First-principles data

crystal & symmetry & system & functional & remark & result \\
\hline
N on C's site with added H near the interface of nitrided SiO2 on the polar faces of 4H-SiC & - & 1.4 Å into 4H-SiC from interface 1, Si face (0001) of 4H-SiC against nitrided SiO2 & HSE06 hybrid DFT & one site in one model; a metastable level; its depth differs with its charge; this method missed its lab check & (+2/+1) charge transition level above the VBM of 4H-SiC 2.85 eV; (+1/0) charge transition level above the VBM of 4H-SiC 1.42 eV \\
the reaction CH3CH2CH2CH2* → CH3CH2CH2CH* + H* on Si-terminated HfSi(210) (axes b < c < a) & - & - & r2SCAN+rVV10//rev-vdW-DF2 & not checked against measurements & reaction energy relative to isolated adsorbed species, without coadsorbate interactions -0.33 eV \\
otherwise H-covered diamond(110) & - & reaction BH3(g) → BH2* + H* (dissociative adsorption) at two bonded surface atoms (bare C and bare C), 1.07 nm² cell & ωB97M-V//r2SCAN+rVV10 & r2SCAN+rVV10 missed its lab check on barriers & activation energy from the adsorbed state 0.04 eV; ΔETS with reactants at infinite separation as reference -1.44 eV; reverse barrier 1.93 eV \\
reaction Ru(EtCp)(dmpd)* → Ru(dmpd)* + (EtCp)* on Ru(10-15) precovered with 1.2 (EtCp) per nm² & - & 1.69 nm² cell, dmpd: 2,4-dimethylpentadienyl & RPBE//rev-vdW-DF2 & the barrier may be far too high, as the path may not begin at the reactant's lowest pose; the saddle is mainly another motion than the bond's breaking & activation barrier relative to the adsorbed reactant 1.92 eV; TS energy vs. gas-phase reactant 1.21 eV \\
HfSiO4 & I41/amd, #141 & (P_Si–Ti_Hf) defect complex, charge -2, spin 1/2, about C1 symmetry, nucleus: O with 1 Si at 1.62 Å, 1 Ti at 2.11 Å and 1 Hf at 2.21 Å, 2.11 Å from the atom with the most spin & r2SCAN on HSE06 geometries & in a test radical the isotropic part was over 25% off the all-electron value & ¹⁷O isotropic hyperfine coupling constant 2.23 MHz; electron–nuclear dipolar coupling constant T for ¹⁷O (A∥ = A_iso + 2T) -1.01 MHz \\
β-Si3N4(0001) passivated by 6.0 NH2 and 6.0 NH per nm² & - & etch step (*N)2(*NH)SiF + HF(g) + H2O(g) → (*N)(*NH)SiF2 + *NH + H2O(g) (HF breaking the Si-N back bond (to *N), with H2O as the proton's relay), 1.50 nm² surface cell & HSE06-D3(BJ)//r2SCAN+rVV10 & r2SCAN+rVV10 missed its lab check on barriers; a barrierless path may exist; a higher saddle may lie on the way; the saddle covers only a later part of the step & activation energy from the adsorbed state 1.40 eV; saddle-point energy relative to the separated reactants 0.09 eV \\
isolated Ni adatom at the A step of stepped Ag(111) (square microfacet) & - & - & RPBE & the same calculation in r2SCAN+rVV10 missed its lab check on metal adatoms; functionals disagree on its spin & adsorption energy at the step foot, relative to the free atom (negative = bound) -2.718 eV \\
baddeleyite-type HfO2 & - & (Sr_Hf–Va_O) defect complex, charge +1, spin 1/2, on the O site with 3 Hf at a mean 2.08 Å, about C1 symmetry, nucleus: Hf with 7 O at 2.04 to 2.26 Å, 2.21 Å from the atom with the most spin & r2SCAN on HSE06 geometries & this charge is never the stable one; the isotropic part lacks core polarization & ¹⁷⁷Hf Fermi contact hyperfine interaction -12.9 MHz; ¹⁷⁷Hf anisotropic hyperfine parameter b (A∥ = a + 2b) 0.36 MHz \\
Ti-site Co at the (131) twin boundary in the C54 phase of TiSi2 & - & Ti-site substitution at a distance of 1.3 Å from the boundary plane, 0.73 nm² per solute atom, lattice parameters ordered a < b < c & r2SCAN meta-GGA & not checked against measurements & impurity segregation energy with respect to a substitutional lattice site in bulk TiSi2 (negative if bound) -0.09 eV \\
amorphous indium gallium zinc oxide with an atomic ratio of In:Ga:Zn = 10:1:1 & - & H atom (of a hydroxyl; nearest O at 0.975 and 2.35 Å; its O has In at 2.30 Å (which has 6 O), In at 2.31 Å (6 O)) at interstitial H (charge -1; as a hydroxyl; nearest metals In at 2.7 Å, In at 2.8 Å, Zn at 2.9 Å, In at 3.2 Å and In at 3.3 Å) & LAK on r2SCAN geometries & such values missed their lab check, which had only other elements; a learned potential made the glass; it may ionize in a larger cell; metals trap two of the electrons, and in HSE06 such forms are almost never as stable as charge +1 & C_Q(²H) 0.280 MHz; electric field gradient asymmetry parameter 0.06 \\
amorphous In-Ga-Zn oxide (In:Ga:Zn = 1:1:2) & - & O atom (bonded to 2 In and 1 Ga; 2.57 Å from the defect) at an O vacancy holding one H (charge -1; as H on metal; the missing O was bonded to 1 In, 1 Ga and 2 Zn; nearest metals In at 1.7 Å, Zn at 2.1 Å, Zn at 2.2 Å, Ga at 2.6 Å and Ga at 3.5 Å) & r2SCAN meta-GGA & not checked against measurements; a learned potential made the glass; metals trap two of the electrons, and in HSE06 such forms are almost never as stable as charge +1; without the cell's charged background, about 0.2 eV higher per unit of positive charge; with the core hole its sign may differ & initial-state O 1s core-level shift (CLS) from the mean O binding energy in the defect-free film -0.20 eV; initial-state O 1s core-level shift (CLS) from the same atom's binding energy in the pristine structure -0.29 eV \\
PH3 adsorbed on GaN(10-10), with one F on each top Ga and one H on each top N & - & coverage 1.01 per nm², intact & HSE06-D3//r2SCAN+rVV10 & not checked against measurements & adsorption energy (negative if bound) -0.49 eV \\
amorphous In-Zn oxide (In:Zn = 1:3) & - & O atom (neighbours Zn at 1.81 Å (which has 3 O), Zn at 1.88 Å (4 O), Zn at 2.06 Å (4 O), Zn at 2.07 Å (4 O); 2.76 Å from the defect) at an O vacancy (charge +2; the missing O was bonded to 1 In and 3 Zn; nearest metals Zn at 2.4 Å, In at 2.4 Å, Zn at 2.5 Å, Zn at 2.7 Å and Zn at 2.9 Å) & r2SCAN with a full core hole & such values missed their lab check; a learned potential made the glass & O K-edge XAS onset shift vs. the same atom in the defect-free structure -0.79 eV; O K-edge NEXAFS centroid shift referenced to the same atom without the defect -0.11 eV \\
amorphous indium-gallium oxide (2:1 In:Ga) & - & O atom (bonded to 2 In and 1 Ga; to 3 In and 1 Ga without the defect; 1.78 Å from the defect) at an O vacancy (charge +2; the missing O was bonded to 2 In and 1 Ga; nearest metals Ga at 2.0 Å, In at 2.3 Å, In at 2.5 Å, Ga at 2.7 Å and In at 3.0 Å) & HSE06 on r2SCAN geometries & such values missed their lab check; a learned potential made the glass & ¹⁷O C_Q 5.07 MHz \\
homogeneous gas reaction in which RuCl4 oxidatively adds CH3CH2I to afford Ru(C2H5)Cl4I & - & - & PW6B95-D3(BJ)//ωB97X-D3(BJ) (ωB97X-V for some structures) & the same calculation in ωB97M-V missed its lab check on transition metals' reaction enthalpies; a ground state's spin is unsure; spin-contaminated; a species has a lower, rearranged form; a species is a high-lying triplet, not what would really form & ΔH of reaction at 298 K 68.0 kJ/mol \\
C on O's site near the interface of amorphous SiO2 on amorphous InGaZnO4 (model 2) & - & 3.4 Å into the amorphous InGaZnO4 from interface 2 & TASK & one site in one model; one charge is only metastable; the glass itself may hold the carrier; includes a wider rearrangement of the stack; its depth differs with its charge; the same calculation in HSE06 missed its lab check & +4/+3 trap level above the valence band edge of amorphous InGaZnO4 3.00 eV \\
elementary step CCHC* → CHC* + C* over Rh(211) in the presence of 19.7 preadsorbed O* per nm² & - & surface cell area 1.07 nm² & harmonic transition-state theory on RPBE//rev-vdW-DF2 & the surface itself rearranges; the layer rearranges into a higher form than its reference, and a lower one may exist; an adsorbed state may be short-lived; may include a further rebuilding of the surface & common logarithm of the rate constant of the back reaction in s⁻¹ per site, at 300 °C and unit coverages -2.0 \\
amorphous HfO2 film on amorphous InGaZn4O7 & - & In atom (bonded to 4 O at 2.15 to 2.28 Å; 1.9 Å from the defect's centre; 4.1 Å into the amorphous InGaZn4O7 from the interface) at an O vacancy (charge 0; 5.5 Å into the amorphous InGaZn4O7 from the interface) in a stack & PBEsol ΔSCF on HSE06 geometries & atoms' shifts narrowly missed their lab check; one small model of the interface & In 3d chemical shift relative to the same atom in the absence of the defect -0.08 eV; In 3d ΔBE, initial-state part (with defect minus without, same atom) 0.34 eV; core-hole screening contribution to the In 3d shift with respect to the same atom in the absence of the defect -0.42 eV \\
4H-SiC & - & (Be_Si–Ge_Si) defect complex, 4H polytype, charge -1, spin 1/2, on the hexagonal site of Si and the hexagonal site of Si, about C1 symmetry, nucleus: Ge with 4 C at 1.94 to 1.98 Å, part of the defect, 4.84 Å from the atom with the most spin & PBEsol on HSE06 geometries & - & ⁷³Ge quadrupolar coupling constant 10.3 MHz; net spin within the atom's Voronoi cell 0.014 electrons \\
AuAl2 & Fm-3m & free-standing 1.7 nm thick (100) film, 11 atomic layers, both faces Al-terminated, 300 K, current along [011] & PBEsol on rescaled r2SCAN geometries & not checked against measurements & conductance per unit width in the ballistic limit 15.6 G₀/nm; Sharvin conductance per unit area 0.712 ×10¹⁵ S/m²; conductance per unit cross section relative to bulk in the ballistic limit 0.993; conductivity normalised by its bulk value at the same constant τ 0.824 \\
α-Al2O3 & - & Mo_Al center, overall spin moment 0 μB when the defect charge is +3, 1 μB when it is +2 & r2SCAN meta-GGA & this method missed its lab check & (3+/2+) defect level above the top of the valence band 0.90 eV; (3+/2+) defect level below the bottom of the conduction band 6.25 eV \\
the gas-phase dissociative ionization e⁻ + VCp(OH) → V(OH) + Cp⁺ + 2 e⁻ & - & - & B2GP-PLYP-D3(BJ)//ωB97X-D3(BJ) & not checked against measurements & minimum energy thermochemically required for the reaction at 0 K 12.87 eV \\
GaAs(110) surface with every top-layer Ga capped by one OH and every top-layer As capped by one H & - & reaction O-H* + Hf(NMe2)4 → O-Hf(NMe2)3* + HNMe2 (first ligand exchange), 1.35 nm² surface cell & RPBE//r2SCAN+rVV10 & not checked against measurements; a more strongly bound state lies off this path & reactant adsorption energy (negative if bound) 0.85 eV \\
MoSi2 & I4/mmm, #139 & Be_Mo center & r2SCAN meta-GGA & not checked against measurements; may not be converged with the cell's size & solution energy of Be relative to bulk Be and bulk Mo 4.19 eV \\